First-principles data

crystal  symmetry  case  experimental value  theory  remark  result
NdLaTe₆  -  two-dimensional structure  -  GGA-PBEsol  -  cell length a 4.348 Å; thickness between the outermost atoms 9.222 Å
Mn₂ZrTiO₆  R3  neutral Zr vacancy defect, calculated in a cell of 40 atoms  -  GGA-PBEsol  doubtful  maximum site-projected spin moment 3.770 Bohr magnetons
rutile GeO2  P42/mnm  (001) surface, 8.7 Å film  bulk GeO2 (rutile, P42/mnm): band gap 4.68 eV  HSE06@PBE  -  theoretical band-gap energy 2.05 eV
(100)-oriented Hg₂MgS₂Se surface  I4̄m2  6.3 Å thick film  -  HSE03  -  ionization potential (IP) 5.84 eV
(010)-oriented MgZn₂Se₃ surface  Imm2  18.3 Å thick film  -  GGA-PBEsol  -  CBM depth below vacuum 4.16 eV
SnO₂ (stannic oxide)  P6₄22  -  SnO2 (rutile, P42/mnm): formation enthalpy -138.8 kcal/mol  MACE-MPA-0 (machine-learned potential)  -  ΔH_f -1.44 eV atom⁻¹
NbTaSi2  Amm2  (010) surface, 8.2 Å film  -  RPBE  -  theoretical band-gap energy 0.00 eV
Ti2Zr3Al  R32  neutral Ti-on-Zr antisite, 24-atom cell, from the pure elements  -  GGA-PBE  doubtful: it includes the strain energy of another functional's geometry  E_form -0.22 eV
matlockite-type BaFI  -  -  -  HSE06@PBE  -  theoretical band-gap energy 4.82 eV
PbBi₂ZrO₆  R3  neutral Bi vacancy defect (site 2 of 2), 30-atom supercell, referenced to the pure elements  -  MACE-MPA-0+D3(BJ) (machine-learned potential)  -  E_form 2.85 eV
(101̄0)-oriented hexagonal-diamond germanium surface  -  d_slab = 10.4 Å, hydrogen termination  -  GGA-PBE  doubtful: it includes the strain energy of another functional's geometry  surface formation energy with respect to the bulk and H₂ molecules 0.328 J m-2
Zr₂N  P4₂/mnm  -  -  GGA-PBEsol  -  cell length a 5.370 Å; lattice parameter c 3.275 Å
(110)-oriented NiAg₂Al₅ surface  Pmm2  11.6 Å thick film  -  GGA-PBEsol  -  surface formation energy 0.80 J m-2
(010)-oriented Al₄P₂AsSb surface  Cm  8.1 Å thick film  -  GGA-PBE  -  surface formation energy 0.64 J m-2
Fe₃Ni₂  C2/m  -  -  GGA-PBE  -  volume per atom 11.5 Å3/atom
ZnCdV₂O₇  C2  -  -  GGA-PBEsol  -  direction-averaged optical dielectric constant 5.045; orientationally averaged refractive index in the long-wavelength limit 2.246
SrMgHf₂O₆  I4̄2m  -  -  SevenNet-0 (machine-learned potential)  -  volume per atom 13.0 Å3/atom
(110)-oriented cubic lutetium dihydride surface  -  7.0 Å thick film  -  GGA-PBEsol  -  average DOS within approximately ±0.2 eV of the Fermi level 0.240 states/eV per atom
(010)-oriented FeNiB₂ surface  P2₁/m  7.5 Å thick film  -  PET-MAD-S 1.6 (machine-learned potential)  -  surface formation energy 3.04 J m-2
(101̄0)-oriented AgNiSn₂ surface  P3̄m1  10.8 Å thick film  -  PET-OMAD-S (machine-learned potential)  -  surface formation energy 0.87 J m-2
W₃S₃TeSe₂  Cm  -  -  r²SCAN+D3(BJ)  -  volume per atom 20.1 Å3/atom
SrCaAsI  Pmm2  neutral Sr vacancy defect, 32-atom supercell, referenced to the pure elements  -  r²SCAN+D4  doubtful: it includes the strain energy of another functional's geometry  E_form 3.39 eV
TaMoN  P4/nmm  W substituting for Ta, 25% W  -  revPBE  -  average DOS within approximately ±0.4 eV of the Fermi level 0.319 states/eV per atom
Ga₃AlS₆  R3  Sn at the Ga position (site 2 of 3), substitution level 1/9  -  r²SCAN  -  cell length a 6.168 Å; lattice parameter c 16.77 Å; mean distance between the dopant and its 6 nearest neighbours 2.635 Å; volumetric strain based on volume per atom 2.838 %
rock-salt ScSb  Fm-3m  (001) surface, 8.8 Å film  -  GGA-PBEsol  -  average DOS within approximately ±0.2 eV of the Fermi level 0.195 states/eV per atom
(311)-oriented PdAl₂ surface  Fm3̄m  3.6 Å thick film  -  r²SCAN  -  average nearest-neighbour interatomic distance 2.428 Å; z_max − z_min of the slab's atomic positions 2.331 Å; shortest nearest-neighbor distance 2.392 Å
GaSe  P-6m2  neutral Ga vacancy (site 2 of 2), 32-atom cell, Se-rich  -  PBE+D3(BJ)  -  E_form 1.55 eV
Hf₂ZrCN₂  P3m1  -  -  r²SCAN  -  average DOS within approximately ±0.4 eV of the Fermi level 0.267 states/eV per atom
WGeSi  Fmm2  neutral antisite Ge on the Si sublattice (next to 3 Ge, 2 Si and 5 W), calculated in a cell of 27 atoms  -  AM05  -  average DOS within approximately ±0.4 eV of the Fermi level 0.210 states/eV per atom
HfTiSi₂  P2₁/m  -  -  GGA-PBE  -  cell length a 5.149 Å; lattice parameter b 3.720 Å; lattice parameter c 6.758 Å; density 7.250 g/cm³; average nearest-neighbour interatomic distance 2.541 Å; conventional-cell β 90.96 degrees
PbSe  Cmcm  sheet, 3 layers  PbSe (Fm-3m): electron affinity 4.2 eV  WC  -  CBM depth below vacuum 3.55 eV
(010)-oriented Nb₂SC surface  Imm2  6.4 Å thick film  -  GGA-PBE  -  surface formation energy 1.73 J m-2